DFT results

compound  space group  system  theory  remark  result
ScCu5  P6/mmm  -  r²SCAN+rVV10  -  electronic density of states near the Fermi level (within about 0.4 eV) 0.533 states/eV per atom
OSc3  #193  V_Sc (q = 0) defect, periodic cell with 24 atoms  HISS  -  electronic density of states near the Fermi level (within about 0.4 eV) 0.695 states/eV per atom
Ag2Mg4Sr  #136  -  HSE06 hybrid DFT  -  electronic density of states near the Fermi level (within about 0.4 eV) 0.346 states/eV per atom
HfSe6Te2Zr3  #156  V_Se (q = 0) defect (site 2 of 6), periodic cell with 36 atoms  r2SCAN meta-GGA  -  electronic density of states near the Fermi level (within about 0.4 eV) 0.338 states/eV per atom
Ca2Ge3NiPt4  #115  -  HSE06 hybrid DFT  -  electronic density of states near the Fermi level (within about 0.4 eV) 0.445 states/eV per atom
RuTa2  #63  V_Ru (q = 0) defect, periodic cell with 36 atoms  GGA-PBEsol  -  electronic density of states near the Fermi level (within about 0.4 eV) 0.743 states/eV per atom
UNCl  P4/nmm  La substituting for U, 1 in 8  r2SCAN meta-GGA  doubtful: the cell isn't fully relaxed  electronic density of states near the Fermi level (within about 0.4 eV) 0.621 states/eV per atom; spin polarisation near the Fermi level 99.93 %; total spin moment ms of the cell 13 μB; max. atomic spin moment ms 2.019 μB
Ca8Y  I4/mmm  neutral O interstitial, 27-atom cell  GGA-PBEsol  -  electronic density of states near the Fermi level (within about 0.4 eV) 1.281 states/eV per atom
HfN2Sc  #194  V_N (q = 0) defect, periodic cell with 32 atoms  HISS  -  electronic density of states near the Fermi level (within about 0.4 eV) 0.232 states/eV per atom
MgNi6Ti5  #12  Ag_Ti defect (site 2 of 3), substituted fraction x = 1/10  r²SCAN+rVV10  -  electronic density of states near the Fermi level (within about 0.4 eV) 0.823 states/eV per atom
Ca2Ni12P7  #174  Te_P defect (9-fold site), substituted fraction x = 1/14  r2SCAN meta-GGA  doubtful: the average over energy may be far from the value at the Fermi level itself, and can even change the other way  electronic density of states near the Fermi level (within about 0.4 eV) 0.526 states/eV per atom
Ca3Zn  Cmcm  neutral B interstitial, 24-atom cell  WC  -  electronic density of states near the Fermi level (within about 0.4 eV) 0.955 states/eV per atom
Ag12AuSn3  #38  Ga_Sn defect (site 1 of 2), substituted fraction x = 1/6  DFT-LDA  -  electronic density of states near the Fermi level (within about 0.4 eV) 0.297 states/eV per atom
BaGe2Ni3  #194  V_Ni (q = 0) defect (12-fold site), periodic cell with 36 atoms  HSE06 hybrid DFT  -  electronic density of states near the Fermi level (within about 0.4 eV) 0.424 states/eV per atom
C3Hf2Nb  #164  V_C (q = 0) defect (next to 3 Hf and 3 Nb), periodic cell with 24 atoms  GGA-PBEsol  -  electronic density of states near the Fermi level (within about 0.4 eV) 0.267 states/eV per atom
Hf4Rh2Ti3Zr3  #166  -  r2SCAN meta-GGA  -  electronic density of states near the Fermi level (within about 0.4 eV) 1.108 states/eV per atom
theta-tantalum nitride  -  Ti_Ta defect, substituted fraction x = 1/18  r2SCAN meta-GGA  -  electronic density of states near the Fermi level (within about 0.4 eV) 0.221 states/eV per atom
AlCuMg3PdY3  #143  -  HSE06 hybrid DFT  -  electronic density of states near the Fermi level (within about 0.4 eV) 0.603 states/eV per atom
CsCl-type CoSi  Pm-3m  Ta substituting for Co, 1 in 16  GGA-PBEsol  -  electronic density of states near the Fermi level (within about 0.4 eV) 0.627 states/eV per atom; spin polarisation near the Fermi level -23.82 %; total spin moment ms of the cell 7.224 μB; max. atomic spin moment ms 0.711 μB
Ta2GaC MAX phase  P63/mmc  Sb substituting for Ga, 1 in 8  GGA-PBEsol  -  electronic density of states near the Fermi level (within about 0.4 eV) 0.383 states/eV per atom
AlIn3Pd4  #123  Pd_In (q = 0) defect (next to 1 Al, 5 In and 8 Pd), periodic cell with 32 atoms  r²SCAN+D3(BJ)  -  electronic density of states near the Fermi level (within about 0.4 eV) 0.338 states/eV per atom
Co2AlSi2  P-3m1  Nb substituting for Co, 1 in 12  r2SCAN meta-GGA  -  electronic density of states near the Fermi level (within about 0.4 eV) 0.291 states/eV per atom
La6PSb5  #12  Y_La defect (site 2 of 2), substituted fraction x = 1/18  r2SCAN meta-GGA  -  electronic density of states near the Fermi level (within about 0.4 eV) 0.138 states/eV per atom
C7TiZr6  #166  N_i (q = 0) defect, periodic cell with 42 atoms  r²SCAN+SOC  -  electronic density of states near the Fermi level (within about 0.4 eV) 0.191 states/eV per atom
TaMoCN  P-3m1  neutral O interstitial, 32-atom cell  r2SCAN meta-GGA  -  electronic density of states near the Fermi level (within about 0.4 eV) 0.336 states/eV per atom
B2MnW2  #127  H_i (q = 0) defect, periodic cell with 30 atoms  HSE06 hybrid DFT  not the ground state  electronic density of states near the Fermi level (within about 0.4 eV) 0.260 states/eV per atom; spin polarisation near the Fermi level 13.76 %; total spin moment ms of the cell 17.88 μB; max. atomic spin moment ms 3.229 μB
CrPPd5  #123  V_Pd (q = 0) defect (12-fold site), periodic cell with 28 atoms  MS-PBEl  -  electronic density of states near the Fermi level (within about 0.4 eV) 0.625 states/eV per atom; spin polarisation near the Fermi level 63.48 %; total spin moment ms of the cell 13.81 μB; max. atomic spin moment ms 3.416 μB
Ga6HfSc  #123  V_Ga (q = 0) defect (next to 8 Ga and 4 Hf), periodic cell with 32 atoms  r²SCAN+SOC  -  electronic density of states near the Fermi level (within about 0.4 eV) 0.313 states/eV per atom
C4Hf2ScTa  #10  Sc_Ta (q = 0) defect, periodic cell with 32 atoms  r2SCAN meta-GGA  -  electronic density of states near the Fermi level (within about 0.4 eV) 0.207 states/eV per atom
Ti12AgZn3  P4/mmm  neutral Ti vacancy (site 4 of 5), 32-atom cell  r2SCAN meta-GGA  -  electronic density of states near the Fermi level (within about 0.4 eV) 1.288 states/eV per atom
BaCoLaMg2  #123  -  v2-sregTM  -  electronic density of states near the Fermi level (within about 0.4 eV) 0.747 states/eV per atom
Sc2FeSi2  C2/m  Al substituting for Si (3-fold site), 1 in 12  GGA-PBEsol  -  electronic density of states near the Fermi level (within about 0.4 eV) 0.685 states/eV per atom